With DFT-r2SCAN, we obtain for Mo substituting for Al at the Σ5 (310)[001] symmetric tilt grain boundary in RuAl with the CsCl structure (most favorable segregation site, 1 solute per 0.84 nm²) a solute-to-nearest-Ru distance for the Mo solute of 2.54 Å, a solute-to-nearest-Al distance for the Mo solute of 2.84 Å, a QTAIM charge of the Mo solute of 0.88 e and a molybdenum solute atomic volume from Voronoi analysis of 13.6 Å3.